Hf3Ni2PtZn3 (#189) | r²SCAN | average QTAIM charge of Hf 1.63 e | average QTAIM charge of Ni -1.40 e | average QTAIM charge of Pt -1.48 e | average QTAIM charge of Zn -0.20 e
Sr6Bi2PSe (#14) | r2SCAN+rVV10 | average QTAIM charge of Sr 1.36 e | average QTAIM charge of Bi -2.17 e | average QTAIM charge of P -2.17 e | average QTAIM charge of Se -1.66 e
C22H40N14S4 (#2) | r2SCAN+rVV10 | average QTAIM charge of C 0.47 e | average QTAIM charge of H 0.22 e | average QTAIM charge of N -1.31 e | average QTAIM charge of S -0.22 e
Ti4CuGaC2 (#187) | r²SCAN | average QTAIM charge of Ti 1.51 e | average QTAIM charge of Cu -0.98 e | average QTAIM charge of Ga -0.96 e | average QTAIM charge of C -2.04 e
BiScSe2 (#166) | r2SCAN+rVV10 | average QTAIM charge of Bi 0.45 e | average QTAIM charge of Sc 1.78 e | average QTAIM charge of Se -1.11 e
LaPtSi (#187) | r²SCAN | average QTAIM charge of La 1.65 e | average QTAIM charge of Pt -1.73 e | average QTAIM charge of Si 0.08 e
CsBa2PuO5 (#71) | r2SCAN+U | average QTAIM charge of Cs 0.83 e | average QTAIM charge of Ba 1.54 e | average QTAIM charge of Pu 2.53 e | average QTAIM charge of O -1.29 e
Zr13Pt2 (P-1) | r²SCAN | average QTAIM charge of Zr 0.37 e | average QTAIM charge of Pt -2.40 e
C5H4BaN2O5 (P-1) | r2SCAN+rVV10 | average QTAIM charge of Ba 1.70 e | average QTAIM charge of C 0.88 e | average QTAIM charge of O -1.29 e | average QTAIM charge of N -0.77 e | average QTAIM charge of H 0.47 e
Cs6WAs4 (#186) | r2SCAN+rVV10 | average QTAIM charge of Cs 0.70 e | average QTAIM charge of W 0.95 e | average QTAIM charge of As -1.29 e
Sc2Zn (Cmcm) | r²SCAN | average QTAIM charge of Sc 1.09 e | average QTAIM charge of Zn -1.76 e
YCuGa2 (#63) | r²SCAN | average QTAIM charge of Y 1.60 e | average QTAIM charge of Cu -0.62 e | average QTAIM charge of Ga -0.49 e
SrCoNi (#74) | r²SCAN | average QTAIM charge of Sr 1.17 e | average QTAIM charge of Co -0.45 e | average QTAIM charge of Ni -0.72 e
NaEuSiO4 (#62) | r²SCAN | average QTAIM charge of Na 0.88 e | average QTAIM charge of Eu 2.16 e | average QTAIM charge of Si 3.30 e | average QTAIM charge of O -1.58 e
Sc2RhIrIn4 (#38) | r²SCAN | average QTAIM charge of Sc 1.58 e | average QTAIM charge of Rh -1.44 e | average QTAIM charge of Ir -1.78 e | average QTAIM charge of In 0.02 e
La3Ni3Cu (Cmcm) | r²SCAN | average QTAIM charge of La 1.11 e | average QTAIM charge of Ni -0.92 e | average QTAIM charge of Cu -0.56 e